DFT results

With HISS, we obtain for Co3Mn (P6_3/mmc) a computed band gap of 0.00 eV.

Calculations on NbVMo4 (P21/m) with HSE yield a computed band gap of 0.00 eV.

With HSE06+D3, we obtain for C4H20Cl6Ir2O6 (P-1) (under uniaxial strain of +1.5% in the [100] direction) a computed band gap of 3.75 eV.

Calculations on Ca3MgMo4O16 (C2) with HSE yield a computed band gap of 4.15 eV.

With HSE, we obtain for ordered Sn0.5Si0.5O2 (P312) (P312-ordered, unlike-pair fraction 88%) a computed band gap of 4.96 eV.

With r²SCAN, we obtain for PbSn4Se5 (I4/m) (under uniaxial strain of -1.2% in the [100] direction) a computed band gap of 0.00 eV.

Calculations on ordered Hg0.4Zn0.6Se0.8Te0.2 (R3m) (at a pressure of 6 GPa) with HSE yield a computed band gap of 0.85 eV.

With SCAN, we obtain for Mg4CdHgS6 (P2/m) a computed band gap of 0.96 eV.